First-principles data

tetragonal Ga3AlP4 in I-42m
functional: DFT-r2SCAN
mn* parallel to the (001) plane: 0.44 m0
c-axis electron effective mass: 0.37 m0

NaPbO(AsO4) in C2/c
functional: DFT-r2SCAN
electron mass 5° off the c-axis: 0.42 m0
electron effective mass along b: 0.48 m0
electron effective mass at 5° from the normal to the bc plane: 0.51 m0

Zn3Ta2O8 in C2/c
functional: DFT-r2SCAN
electron effective mass at 18° from the normal to the bc plane: 0.54 m0
electron effective mass along b: 0.88 m0
electron mass 18° off the c-axis: 1.8 m0

monoclinic AgCrZrS4 in P2/m
functional: DFT-r2SCAN
electron effective mass along b: 0.26 m0
electron effective mass at 3° from [10−1]: 2.1 m0
electron effective mass at 21° from the a axis: 7.8 m0

rhombohedral Ag4PbP10 in R3m
functional: DFT-r2SCAN
mn* parallel to the (001) plane: 0.21 m0
c-axis electron effective mass: 0.39 m0

BaLa2O4 in C2/c
functional: DFT-r2SCAN
electron effective mass at 2° from the normal to the ab plane: 0.53 m0
electron effective mass along b: 0.55 m0
electron effective mass at 2° from the a axis: 0.74 m0

NpI2Cl5 in P-1
functional: r²SCAN+rVV10
electron effective mass at 8° from [101]: 0.28 m0
me* along [110]: 2.1 m0

monoclinic AgBi2NbO6 in P21/c
functional: DFT-r2SCAN
electron effective mass along b: 0.42 m0
electron effective mass at 7° from [10−1]: 0.44 m0
electron effective mass at 27° from the normal to the bc plane: 0.95 m0

Na2Co5Mo4O16Cl4 in P-1
functional: r²SCAN+U
me* along [110]: 2.7 m0
me* along [1−10]: 5.1 m0

Cs2LiTi3F12 in R-3m
functional: r²SCAN+U
mn* parallel to the (001) plane: 18 m0

C16H12FeO2Se in P-1
functional: r²SCAN+rVV10
electron effective mass me* (3° off the b-axis): 1.2 m0
electron effective mass at 30° from [101]: 10 m0

CdMnO2Cl in P21/m
functional: r²SCAN+U
electron effective mass along b: 0.41 m0

monoclinic Mg2Ge3O8 in C2/m
functional: DFT-r2SCAN
electron effective mass along b: 0.32 m0
electron mass 3° off the c-axis: 0.33 m0
electron effective mass at 3° from the normal to the bc plane: 0.43 m0

FrCrF4 in P-62m
functional: r²SCAN+U
c-axis electron effective mass: 0.58 m0

NaCu2O2 in Pnma
functional: DFT-r2SCAN
electron effective mass along b: 13 m0
a-axis electron effective mass: 18 m0
c-axis electron effective mass: 37 m0

orthorhombic BaLaCuS3 in Pnma
functional: r²SCAN+rVV10
electron effective mass along b: 0.42 m0
a-axis electron effective mass: 0.73 m0
c-axis electron effective mass: 1.7 m0

monoclinic Ba3Y2Cu2PtO10 in C2/m
functional: DFT-r2SCAN
a-axis electron effective mass: 15 m0
electron effective mass along b: 21 m0

tetragonal NaLi2PSe4 in I-42m
functional: DFT-r2SCAN
mn* parallel to the (001) plane: 0.62 m0
c-axis electron effective mass: 0.51 m0

trigonal Sr3Ti2VO8 in P-3m1
functional: r²SCAN+U
mn* parallel to the (001) plane: 0.57 m0
c-axis electron effective mass: 1.0 m0

orthorhombic CsBePO4 in Pnma
functional: DFT-r2SCAN
c-axis electron effective mass: 0.45 m0
electron effective mass along b: 0.47 m0
a-axis electron effective mass: 0.60 m0

monoclinic CsKTlCl3 in P21/m
functional: r²SCAN+rVV10
electron effective mass along b: 0.55 m0

hexagonal CrN in P63/mmc
functional: DFT-r2SCAN
mn* parallel to the (001) plane: 8.2 m0
c-axis electron effective mass: 0.42 m0

C9H12O8Zn in P-1
functional: r²SCAN+rVV10
electron effective mass at 3° from the a axis: 1.5 m0
electron mass 19° off the c-axis: 9.7 m0
effective electron mass at 20° to the b* axis: 23 m0

orthorhombic RbCuZnSe2 in Cmme
functional: r²SCAN+rVV10
electron effective mass along b: 0.25 m0
a-axis electron effective mass: 0.32 m0
c-axis electron effective mass: 0.34 m0